Q: What does DFT-PBE give for trigonal CdHgZn2S4 [P3m1] (at 2 GPa)?
A: The hole mass (harmonic mean over directions) is 0.326 m_e.

Task: estimate the DFT-PBE result for monoclinic HgMg2O3 [Cm] (remark: doubtful).
Answer: hole mass (harmonic mean over directions) 2.682 m_e

Q: What does DFT-PBEsol give for rhombohedral Li2TaNbO6 [R3]?
A: The hole mass (harmonic mean over directions) is 1.757 m_e.

Q: What does PBE+D3(BJ) give for hexagonal B6N5P [P-6m2]?
A: The hole mass (harmonic mean over directions) is 0.103 m_e.

Q: What does DFT-PBEsol give for Cd3ZnSSe3 [Cm] (+2% biaxial strain in the (001) plane)?
A: The hole mass (harmonic mean over directions) is 0.219 m_e, the energy relative to the unstrained cell is 4.053 meV/atom and the mean in-plane stress, positive in tension is 1.343 GPa.

Task: estimate the DFT-PBEsol result for cubic SrTiO3 [Pm-3m] (+2.4% uniaxial strain along [110]).
Answer: hole mass (harmonic mean over directions) 1.186 m_e, energy relative to the unstrained cell 5.708 meV/atom and uniaxial stress, positive in tension 6.618 GPa

Q: What does LAK give for rhombohedral ScAlO3 [R3c]?
A: The hole mass (harmonic mean over directions) is 1.143 m_e.

Q: What does DFT-PBE give for trigonal S [P3121]?
A: The hole mass (harmonic mean over directions) is 0.879 m_e.